Calculated properties

Al3Pa [Pm-3m, cubic] | linear response in PBEsol | electron-phonon coupling λ 0.24
CaAuP [P63/mmc] | linear response in PBEsol | electron-phonon coupling λ 0.17